Computed values

transition-state theory on rev-vdW-DF2//r2SCAN+rVV10 (no better than guessing on published processes) run on TiN(111) bearing a full monolayer of O on the next N sites, one third of them capped with H, vs. amorphous SiO₂ at 4.1 OH/nm², initial uptake of HfCl4 after the inhibitor trimethoxy(propyl)silane (100 Pa; a layer with a one-molecule gap in each cell wherever it stays), at 10 Pa precursor (remark: this method missed its lab check on sticking probabilities; first steps on ideal surfaces, not a film's selectivity; one patch of a glass that a learned potential made; the slab has a lower form; this approach missed its lab check on selectivity) finished: decades of uptake selectivity, oxidised TiN over SiO₂, at 150 °C = 0.1, decades of uptake selectivity, oxidised TiN over SiO₂, at 250 °C = 0.4, decades of uptake selectivity, oxidised TiN over SiO₂, at 350 °C = 1.0